Computed values

Crystal, Symmetry, Theory, Remark, Result
Fe1 Mo1 O7 Sr3, I4mm, r²SCAN+U and PBEsol+U, signs depend on the cell's orientation, piezoelectric coefficient e15 2.22 C m⁻²; piezoelectric coefficient e31 0.00 C m⁻²; piezoelectric coefficient e33 -1.29 C m⁻²
SnTa3(PO4)6, R3, PBEsol+U, signs depend on the cell's orientation, piezoelectric coefficient e11 0.04 C m⁻²; piezoelectric coefficient e14 0.07 C m⁻²; piezoelectric coefficient e15 -0.63 C m⁻²; piezoelectric coefficient e22 -0.08 C m⁻²; piezoelectric coefficient e31 0.09 C m⁻²; piezoelectric coefficient e33 0.03 C m⁻²
S1 Se1 Sn2, Pmn21, r²SCAN+rVV10 and r²SCAN, signs depend on the cell's orientation, piezoelectric coefficient e15 -0.30 C m⁻²; piezoelectric coefficient e24 -0.02 C m⁻²; piezoelectric coefficient e31 -0.12 C m⁻²; piezoelectric coefficient e32 0.22 C m⁻²; piezoelectric coefficient e33 -0.28 C m⁻²
zinc indium telluride (ZnIn2Te4), I-42m, r²SCAN+rVV10 and r²SCAN, signs depend on the cell's orientation, piezoelectric coefficient e14 -0.14 C m⁻²; piezoelectric coefficient e36 -0.18 C m⁻²
lithium zinc orthogermanate (Li2ZnGeO4), Pc, r2SCAN, signs depend on the cell's orientation, piezoelectric coefficient e31 0.02 C m⁻²; piezoelectric coefficient e32 -0.04 C m⁻²; piezoelectric coefficient e33 -0.01 C m⁻²; piezoelectric coefficient e35 0.30 C m⁻²
As1 Ba1 O6 Ta1, P312, r2SCAN, signs depend on the cell's orientation, piezoelectric coefficient e14 -0.14 C m⁻²; piezoelectric coefficient e22 0.16 C m⁻²
Bi2 Ge2 Te5, R3m, r²SCAN+rVV10 and r²SCAN, signs depend on the cell's orientation, piezoelectric coefficient e15 -0.01 C m⁻²; piezoelectric coefficient e22 -0.60 C m⁻²; piezoelectric coefficient e31 0.07 C m⁻²; piezoelectric coefficient e33 -0.74 C m⁻²
Ge3 Se4 Sr1, Pm, r²SCAN+rVV10 and r²SCAN, signs depend on the cell's orientation, piezoelectric coefficient e11 -0.15 C m⁻²; piezoelectric coefficient e12 -0.14 C m⁻²; piezoelectric coefficient e13 -0.53 C m⁻²; piezoelectric coefficient e15 0.05 C m⁻²; piezoelectric coefficient e24 0.01 C m⁻²; piezoelectric coefficient e26 -0.14 C m⁻²